Calculated properties

La on B's site in zinc-blende BP in F-43m was studied in HSE06, where its nearest-neighbour La–P distance, charge state +1 equals 2.51 Å, its off-centre displacement of the La atom at charge +1 equals 0.82 Å, its nearest-neighbour La–P distance, charge state 0 equals 2.55 Å and its off-centre displacement of the La atom at charge 0 equals 0.82 Å.